First-principles data

Crystal, Symmetry, System, Functional, Remark, Result
monoclinic Li4Ba2SrCaP4, C2/m, "ε_[100] = +0.75%, uniaxial", DFT (PBEsol), -, hole effective mass (harmonic mean over directions) 0.222 m₀; ΔE vs. the undeformed cell 0.194 meV/atom; uniaxial tensile stress (negative in compression) 0.412 GPa
anticotunnite Li2O, -, "ε_[001] = +1.5%, uniaxial", mBJ, doubtful, hole effective mass (harmonic mean over directions) 1.918 m₀